Simulation summary

r2SCAN predicts that rhombohedral GaLu2Te [R-3m, #166] has a basal-plane resistivity due to electron-phonon scattering at 300 K of 30.48 micro-ohm cm, a ρ_c (phonon-limited, 300 K) of 96.17 micro-ohm cm, a λ_ep of 0.391 and an electronic mean free path at T = 300 K of 6.752 nm. r2SCAN gives tetragonal Ni2PdRuSi2 [P4mm, #99] a basal-plane resistivity due to electron-phonon scattering at 300 K of 55.40 micro-ohm cm, a ρ_c (phonon-limited, 300 K) of 33.92 micro-ohm cm, a λ_ep of 0.178 and an electronic mean free path at T = 300 K of 6.661 nm. r2SCAN predicts that tetragonal AlCuCa [P4/nmm, #129] (on the lattice of CaPtAl) has a basal-plane resistivity due to electron-phonon scattering at 300 K of 9.538 micro-ohm cm, a ρ_c (phonon-limited, 300 K) of 46.03 micro-ohm cm, a λ_ep of 0.347 and an electronic mean free path at T = 300 K of 9.708 nm. r2SCAN predicts that BaCaSi4 [P-3m1] has a basal-plane resistivity due to electron-phonon scattering at 300 K of 23.49 micro-ohm cm, a ρ_c (phonon-limited, 300 K) of 49.20 micro-ohm cm, a λ_ep of 0.252 and an electronic mean free path at T = 300 K of 12.50 nm. r2SCAN gives tetragonal Al2AgRu3Ti2 [P4/mmm, #123] a basal-plane resistivity due to electron-phonon scattering at 300 K of 12.17 micro-ohm cm, a ρ_c (phonon-limited, 300 K) of 52.48 micro-ohm cm, a λ_ep of 0.139 and an electronic mean free path at T = 300 K of 25.76 nm. r2SCAN predicts that tetragonal AlPd5Hf [P4/mmm, #123] has a basal-plane resistivity due to electron-phonon scattering at 300 K of 5.632 micro-ohm cm, a ρ_c (phonon-limited, 300 K) of 8.493 micro-ohm cm, a λ_ep of 0.096 and an electronic mean free path at T = 300 K of 37.69 nm. r2SCAN predicts that HfWGeSi3 [P4mm] has a basal-plane resistivity due to electron-phonon scattering at 300 K of 15.55 micro-ohm cm, a ρ_c (phonon-limited, 300 K) of 31.89 micro-ohm cm, a λ_ep of 0.423 and an electronic mean free path at T = 300 K of 11.00 nm. r2SCAN predicts that rhombohedral PdMgBa2 [R3m, #160] has a basal-plane resistivity due to electron-phonon scattering at 300 K of 53.64 micro-ohm cm, a ρ_c (phonon-limited, 300 K) of 45.52 micro-ohm cm, a λ_ep of 0.217 and an electronic mean free path at T = 300 K of 9.026 nm. PBEsol predicts that hexagonal Pd2AsTe [P-6m2, #187] has a basal-plane resistivity due to electron-phonon scattering at 300 K of 36.55 micro-ohm cm, a ρ_c (phonon-limited, 300 K) of 31.86 micro-ohm cm, a λ_ep of 1.000 and an electronic mean free path at T = 300 K of 3.518 nm. r2SCAN gives Mg5Ga [R32] a basal-plane resistivity due to electron-phonon scattering at 300 K of 12.77 micro-ohm cm, a ρ_c (phonon-limited, 300 K) of 9.681 micro-ohm cm, a λ_ep of 0.416 and an electronic mean free path at T = 300 K of 11.42 nm. PBEsol predicts that tetragonal Ru4WSc3 [P4/mmm, #123] has a basal-plane resistivity due to electron-phonon scattering at 300 K of 7.215 micro-ohm cm, a ρ_c (phonon-limited, 300 K) of 37.31 micro-ohm cm, a λ_ep of 0.369 and an electronic mean free path at T = 300 K of 19.21 nm. r2SCAN gives hexagonal YCaB4 [P6/mmm, #191] a basal-plane resistivity due to electron-phonon scattering at 300 K of 22.93 micro-ohm cm, a ρ_c (phonon-limited, 300 K) of 184.3 micro-ohm cm, a λ_ep of 0.441 and an electronic mean free path at T = 300 K of 6.824 nm. PBEsol predicts that tetragonal ZnVZr2 [P4/mmm, #123] (remark: doubtful) has a basal-plane resistivity due to electron-phonon scattering at 300 K of 59.02 micro-ohm cm, a ρ_c (phonon-limited, 300 K) of 86.65 micro-ohm cm, a λ_ep of 1.164 and an electronic mean free path at T = 300 K of 1.468 nm. r2SCAN gives hexagonal Al3PtMg3Ge2 [P-62m, #189] a basal-plane resistivity due to electron-phonon scattering at 300 K of 15.76 micro-ohm cm, a ρ_c (phonon-limited, 300 K) of 9.520 micro-ohm cm, a λ_ep of 0.218 and an electronic mean free path at T = 300 K of 18.99 nm. r2SCAN gives Y2AuO2 [I4/mmm] a basal-plane resistivity due to electron-phonon scattering at 300 K of 14.01 micro-ohm cm, a ρ_c (phonon-limited, 300 K) of 2002 micro-ohm cm, a λ_ep of 0.346 and an electronic mean free path at T = 300 K of 11.31 nm. r2SCAN gives hexagonal Ir6WTa [P-6m2, #187] a basal-plane resistivity due to electron-phonon scattering at 300 K of 16.80 micro-ohm cm, a ρ_c (phonon-limited, 300 K) of 11.55 micro-ohm cm, a λ_ep of 0.285 and an electronic mean free path at T = 300 K of 11.59 nm. r2SCAN gives tetragonal ScLaCa2 [P4mm, #99] (remark: doubtful) a basal-plane resistivity due to electron-phonon scattering at 300 K of 84.34 micro-ohm cm, a ρ_c (phonon-limited, 300 K) of 91.89 micro-ohm cm, a λ_ep of 0.230 and an electronic mean free path at T = 300 K of 5.274 nm. r2SCAN gives tetragonal PtRuW2 [I4/mmm, #139] a basal-plane resistivity due to electron-phonon scattering at 300 K of 9.308 micro-ohm cm, a ρ_c (phonon-limited, 300 K) of 12.15 micro-ohm cm, a λ_ep of 0.400 and an electronic mean free path at T = 300 K of 10.94 nm. PBEsol gives tetragonal Au3Mg [I4/mmm, #139] a basal-plane resistivity due to electron-phonon scattering at 300 K of 5.865 micro-ohm cm, a ρ_c (phonon-limited, 300 K) of 4.471 micro-ohm cm, a λ_ep of 0.271 and an electronic mean free path at T = 300 K of 18.88 nm. r2SCAN predicts that α-zirconium has a basal-plane resistivity due to electron-phonon scattering at 300 K of 44.45 micro-ohm cm, a ρ_c (phonon-limited, 300 K) of 37.43 micro-ohm cm, a λ_ep of 0.529 and an electronic mean free path at T = 300 K of 3.928 nm. Measurements on Zr (P63/mmc) find a resistivity of 40.5 μΩ cm (α (hcp), 293 K), a resistivity of 40 μΩ cm (α hcp) and an electron–phonon coupling constant of 0.41 (hcp). r2SCAN predicts that Hf2C [P42/mnm] has a basal-plane resistivity due to electron-phonon scattering at 300 K of 32.19 micro-ohm cm, a ρ_c (phonon-limited, 300 K) of 19.15 micro-ohm cm, a λ_ep of 0.401 and an electronic mean free path at T = 300 K of 5.241 nm. r2SCAN predicts that tetragonal NiIrMo2 [I4/mmm, #139] has a basal-plane resistivity due to electron-phonon scattering at 300 K of 22.20 micro-ohm cm, a ρ_c (phonon-limited, 300 K) of 57.27 micro-ohm cm, a λ_ep of 1.132 and an electronic mean free path at T = 300 K of 5.485 nm. r2SCAN predicts that trigonal W2TaHf2N5 [P3m1, #156] has a basal-plane resistivity due to electron-phonon scattering at 300 K of 35.59 micro-ohm cm, a ρ_c (phonon-limited, 300 K) of 318.1 micro-ohm cm, a λ_ep of 0.354 and an electronic mean free path at T = 300 K of 5.383 nm. r2SCAN gives CaLuS2 [P63/mmc] a basal-plane resistivity due to electron-phonon scattering at 300 K of 27.28 micro-ohm cm, a ρ_c (phonon-limited, 300 K) of 25.43 micro-ohm cm, a λ_ep of 0.348 and an electronic mean free path at T = 300 K of 7.160 nm.